DFT results

When K2ZrPoO6 (Fm-3m) is calculated with PET-MAD-S 1.6 (machine-learned potential), the V/N is 14.1 Å^3/atom.

We ran PET-OMat-S (machine-learned potential) on Al3Co4Ag (P3m1) and found that its lowest optical phonon frequency at Γ (imaginary shown as negative) is 53.49 cm-1.

When ScSbS (P4/nmm) (+4.5% strain applied along the [001] axis) is calculated with AM05, the density of states within about 0.2 eV of the Fermi energy is 0.141 states/eV per atom.

We ran LDA on Zr2TiS2Se4 (P3m1) and found that its density of states within about 0.2 eV of the Fermi energy is 0.176 states/eV per atom.

When CSe2 (carbon diselenide) (R-3c) is calculated with rev-vdW-DF2, the electron effective mass is 1.53 m_e.

When Y2Ni6AlTl3 (C2/m) (biaxially strained by +3% in the (100) plane, cell otherwise fixed) is calculated with PBEsol, the density of states within about 0.4 eV of the Fermi energy is 0.908 states/eV per atom, the E_strained − E_unstrained is 20.25 meV per atom and the average in-plane stress (σxx + σyy)/2 (tensile > 0) is 6.005 GPa.

We ran HSE06 on W2MnPtNi2 (P4mm) (-0.8% biaxial strain parallel to (100)) and found that its computed band gap is 0.00 eV.

We ran r²SCAN+D3(BJ) on TaWS2Se2 (P-3m1) and found that its C33 is 59.61 GPa, its C44 is 12.82 GPa and its Poisson's ratio (Voigt–Reuss–Hill average) is 0.242.

We ran r²SCAN+D3(BJ) on Cu2In2O2SSe (P4mm) and found that its density of states within about 0.2 eV of the Fermi energy is 0.186 states/eV per atom.

When GeSnTe2 (P4/mmm) is calculated with r²SCAN, the unit-cell parameter a is 4.371 Å, the c-axis length is 6.180 Å, the calculated density is 6.279 g cm⁻³, the mean nearest-neighbour (NN) spacing is 3.090 Å, the shortest Te nearest-neighbour distance is 3.090 Å and the d_max from Te to its first coordination shell is 3.091 Å.

When SrB2O3F2 (P31m) is calculated with rev-vdW-DF2, the formation energy is -3.12 eV per atom.

When HfAg8 (I4/mmm) is calculated with r²SCAN-L, the V/N is 18.1 Å^3/atom.

When SrTaH7 (P21/m) (at 9 GPa) is calculated with PBEsol, the V/N is 8.2 Å^3/atom.

When V2Ru4ZnSi (P4/nmm) is calculated with MACE-MPA-0 (machine-learned potential), the V/N is 13.4 Å^3/atom.

We ran WC on FeIr3 (Pm-3m) and found that its density of states within about 0.2 eV of the Fermi energy is 1.249 states/eV per atom, its mean carrier speed at the Fermi energy is 3.217 10⁵ m/s, its spin polarization near EF is 29.88 % and its largest local spin magnetic moment μ_spin is 2.775 μB.

When ordered K0.5Na0.5NbO3 (Pmm2) is calculated with AM05, the electron effective mass is 0.46 m_e.

When SrLuFe2O5 (P4/mmm) is calculated with PBEsol, the transverse elastic wave velocity in the polycrystal is 3.208 km/s and the θD from the mean sound velocity is 474.1 K.

We ran PET-MAD-S 1.6 (machine-learned potential) on Ge2BiSbTe5 (P1) and found that its lowest optical phonon frequency at Γ (imaginary shown as negative) is 28.89 cm-1.

When Pd2Cd (P63/mmc) is calculated with PET-OMat-S (machine-learned potential) (remark: without LO-TO splitting), the highest Γ-point phonon frequency is 189 cm-1.

Experimentally, unstrained WO3 (P21/c) has a smallest direct gap of 3.5 eV (direct optical gap, photoelectrochemical). We ran PBEsol on WO3 (Pbcn) (+3.6% uniaxial strain along [001], other dimensions held) (remark: doubtful: the cell isn't fully relaxed) and found that its computed minimum vertical band gap is 1.231 eV.

When MoPt3Cu2 (P4/mmm) (+0.5% biaxial strain parallel to (001)) is calculated with PET-OMAD-S (machine-learned potential), the E_strained − E_unstrained is 0.484 meV per atom and the average in-plane stress (σxx + σyy)/2 (tensile > 0) is 1.102 GPa.

When ordered Sn0.5Si1.5O3 (R-3) is calculated with rev-vdW-DF2, the hole effective mass mh* harmonically averaged over directions is 0.509 m_e and the configurational energy relative to the ordered R3 structure containing 46% unlike pairs is 20.76 meV per atom.

When Ni6BBi2 (Fm-3m) is calculated with PBEsol, the formation energy is 0.02 eV per atom.

When Ni7Ge2Si2 (P3m1) (at 9 GPa) is calculated with PBEsol, the density of states within about 0.4 eV of the Fermi energy is 0.485 states/eV per atom.

We ran PBEsol+D3 on C28Cl14O6 (P21/c) and found that its electron effective mass is 5.80 m_e.

When TaSn2PtS8 (P2/m) is calculated with LDA (VWN), the computed band gap is 0.00 eV.

When ScZrRuIn (P4mm) is calculated with BEEF-vdW, the V/N is 19.9 Å^3/atom.

We ran PBEsol on CrNi3 (I4/mmm) and found that its net spin moment is 0.00 μB per atom.

When Ta3ZnN (Cmcm) (at 6 GPa) is calculated with HSE06, the computed band gap is 0.00 eV.

When Ir2BC3 (Fmm2) is calculated with HSE06, the θD from the mean sound velocity is 677.8 K.

When wurtzite cadmium oxide (P63mc) is calculated with AM05, the lowest optical phonon frequency at Γ (imaginary shown as negative) is 57.46 cm-1.

When ordered NiNbSi1.5Ge0.5 (P4mm) is calculated with r²SCAN, the calculated density is 7.042 g cm⁻³, the mean nearest-neighbour (NN) spacing is 2.551 Å, the unit-cell parameter a is 2.892 Å, the c-axis length is 12.97 Å and the average Nb-site bond length (14 nearest neighbors) is 2.909 Å.